Calculated properties

| compound | symmetry | case | theory | remark | result |
|---|---|---|---|---|---|
| Cu<sub>2</sub>AuSbS<sub>4</sub> | #121 | - | r2SCAN | - | calculated band gap 0.00 eV |
| ZrSrO<sub>2</sub>Te | #99 | - | PBEsol | - | electron effective mass 0.39 electron masses |
| Ba<sub>2</sub>SbNbO<sub>6</sub> | #12 | - | r2SCAN+D3(BJ)-ATM | - | lowest optical phonon at the zone centre (negative if imaginary) -195.8 cm⁻¹; mean electronic relative permittivity 6.193; long-wavelength refractive index (mean over directions) 2.489 |
| Ba<sub>4</sub>SbCl<sub>5</sub> | #71 | - | LDA | - | hole mass (harmonic mean over directions) 0.561 m_e |
| CdPbAg<sub>2</sub>Cl<sub>6</sub> | #146 | - | r2SCAN | without LO-TO splitting | highest zone-center phonon 246 cm⁻¹ |
| RhCoLa | #74 | on the lattice of LaIrRh | r2SCAN | without LO-TO splitting | highest zone-center phonon 206 cm⁻¹ |
| Zn4S2SeTe | Pm | +1.6% uniaxial strain along [100], other dimensions held | PBEsol | - | lowest optical phonon at the zone centre (negative if imaginary) 47.81 cm⁻¹ |
| In<sub>2</sub>AuCu<sub>5</sub> | #139 | - | optB88-vdW | - | formation energy 0.03 eV per atom |
| ScTaO4 | I-4m2 | - | r2SCAN | - | formation energy -3.46 eV per atom |
| KGeO6I | P312 | +2.4% uniaxial strain along [1-100] | r2SCAN+D3(BJ) | - | static dielectric constant 6.9 |
| AlZr<sub>2</sub>Mg | #123 | - | optPBE-vdW | without LO-TO splitting | highest zone-center phonon 287 cm⁻¹ |
| Ti<sub>2</sub>HfScN<sub>4</sub> | #10 | - | r2SCAN | - | density of states within about 0.2 eV of the Fermi level 0.359 states/eV per atom |
| HfW<sub>3</sub>Se<sub>4</sub>Te<sub>4</sub> | #25 | - | r2SCAN+rVV10 | - | volume 24.2 Å³ per atom |
| HfSe<sub>2</sub> (hafnium diselenide) | #14 | - | r2SCAN | - | mean distance from the Se site to its first shell of neighbours 2.735 Å |
| scheelite-type barium tungstate | - | - | DD-r2SCANH | - | calculated band gap 8.01 eV |
| SrSiTeO<sub>6</sub> | #188 | - | r2SCAN | - | hole mass (harmonic mean over directions) 2.436 m_e |
| WYN<sub>3</sub> | #26 | - | PBEsol | - | formation energy -1.09 eV per atom |
| Al<sub>2</sub>InP<sub>3</sub> | #119 | +1% biaxial strain in the (001) plane | GFN1-xTB (tight binding) | - | energy relative to the unstrained cell 1.237 meV/atom; mean in-plane stress, positive in tension 0.848 GPa |
| In<sub>2</sub>SSe<sub>2</sub> | #12 | - | r2SCAN | without LO-TO splitting | highest zone-center phonon 268 cm⁻¹ |
| Na3TeH | Pm-3m | - | LDA | - | lowest optical phonon at the zone centre (negative if imaginary) 111.5 cm⁻¹; mean electronic relative permittivity 4.969; long-wavelength refractive index (mean over directions) 2.229; birefringence (extraordinary less ordinary index) 0.000 |
| TiNbTa4C6 | C2/m | - | PBEsol | - | bulk modulus 327 GPa |
| Y<sub>2</sub>Ge | #166 | - | r2SCAN | - | lowest optical phonon at the zone centre (negative if imaginary) 130.9 cm⁻¹ |
| AgCuBeSiS<sub>4</sub> | #82 | - | LDA | doubtful | electron effective mass 0.48 electron masses |
| CoMn | #51 | at 4 GPa | HSE06 | without LO-TO splitting | highest zone-center phonon 334 cm⁻¹ |
| Mg<sub>2</sub>Ba<sub>2</sub>SeS<sub>3</sub> | #25 | -1% uniaxial strain along [001] | PBEsol | - | volume 25.3 Å³ per atom |
| TiMoSiGe<sub>3</sub> | #5 | - | PET-OMAD-S (machine-learned potential) | - | lowest optical phonon at the zone centre (negative if imaginary) 122.9 cm⁻¹ |
| Ta<sub>4</sub>N<sub>3</sub> | #139 | - | HSE06 | without LO-TO splitting | highest zone-center phonon 654 cm⁻¹ |
| Al<sub>2</sub>In<sub>2</sub>N<sub>3</sub>As | #35 | at 4.5 GPa | HSE06 | - | calculated band gap 0.00 eV |
| MnAuCuGeSe<sub>4</sub> | #82 | - | PET-OMat-S (machine-learned potential) | - | bulk modulus 56 GPa |
| AgGe | #63 | - | HISS+SOC | - | calculated band gap 0.00 eV |
| AlNi<sub>4</sub> | #87 | - | SG4 | - | volume 10.8 Å³ per atom |
| Sr2Sc2O2S3 | C2/m | - | r2SCAN | - | density 3.672 g/cm³; mean distance to the nearest neighbour 2.258 Å; lattice constant a 12.54 Å; lattice constant b 3.816 Å; lattice constant c 9.012 Å; β of the conventional cell 124.4 ° |